the reaction cyclo[CCHCHCHCH]* → cyclo[CCCHCHCH]* + H* on Ir(100) / r²SCAN+rVV10//rev-vdW-DF2 (remark: the same calculation in rev-vdW-DF2 missed its lab check) / activation barrier relative to the adsorbed reactant 0.50 eV
the reaction Al(acac)I* → AlI* + acac* on Al/Cu-terminated η2-CuAl(001) (axes b < c < a), acac: acetylacetonate / optB88-vdW//rev-vdW-DF2 (remark: the same calculation in rev-vdW-DF2 missed its lab check) / activation barrier relative to the adsorbed reactant 1.64 eV